hybrid DFT (HSE06) run on interstitial oxygen near the interface between amorphous Al2O3 and the underlying amorphous SiO2, 3.4 Å into amorphous Al2O3 from interface 1, bonded to 1 O + 1 Si at charge +1 and to 2 Si at charge -2 (remark: one site in one model; a metastable level; includes a wider rearrangement of the stack; the defect moves or rebonds away from this site; not converged with the cell's size; an unsure charge correction; its depth differs with its charge; this method missed its lab check) finished: (-1/-2) charge transition level above the a-Al2O3 VBM = 0.16 eV, (-1/-2) charge transition level below the CBM of amorphous Al2O3 = 5.28 eV, (-1/-2) charge transition level above the a-SiO2 VBM = 0.68 eV, (-1/-2) charge transition level below the CBM of amorphous SiO2 = 6.79 eV